## α-cristobalite SiO2(101) with 4.9 single silanols per nm², band of the antisymmetric Si-C stretch of CH3 bonded to Si (mixed with the motion of the slab's own bonds; rock of CH3 bonded to Si; 2 modes per cell) at the reacting site before the step O-SiMe3* + HfCl4 → O-HfCl3* + SiMe3Cl (earlier: SiMe3(NMe2) binds at O-H and loses NMe2 as HNMe2), 1.6 nm² cell
r2SCAN+rVV10 results
mean length of the bonds involved in the stretch: 1.859 Å
Cartesian harmonic force constant k coupling the two atoms along their bond: 15.3 eV/Å²